Computed values

Crystal, System, Theory, Remark, "E_t − E_v (-1/-2), 4H-SiC [eV]"
interstitial C near the interface of SiO2 on the polar faces of 4H-SiC (model 3), "1.3 Å into the amorphous SiO2 from interface 1, the Si face, (0001), of 4H-SiC against SiO2, bonded to 1 O + 1 Si at charge +2, bonded to 1 O + 2 Si at charge -2", HISS, one site in one model; one charge is only metastable; includes a wider rearrangement of the stack; the same calculation in HSE06 missed its lab check, 3.94